Calculated properties

HSE run on hydrogen interstitial defect in a-In-Hf-O, In/Hf = 5/1, realization no. 6 of the 155-atom cell, electron chemical potential at the CBM, atomic reference ½H2 (remark: a learned potential made the glass; not checked against measurements) finished: formation energy at the most stable site in charge state +1 = -1.35 eV, formation energy of the charge -1 defect at its most stable site, with only hydrides counted in the -1 state = 0.92 eV
HISS run on interstitial H in amorphous In-Ga-Sn-Zn oxide (In:Ga:Sn:Zn = 2:1:1:2), realization no. 1 of the 145-atom cell, electron chemical potential at the CBM, atomic reference ½H2 (remark: a learned potential made the glass; not checked against measurements) finished: formation energy at the most stable site in charge state +1 = -0.85 eV, formation energy of the charge -1 defect at its most stable site, with only hydrides counted in the -1 state = 0.90 eV, ΔEf of OH adjacent to two trapped electrons at its lowest-energy site (q = -1) = 0.23 eV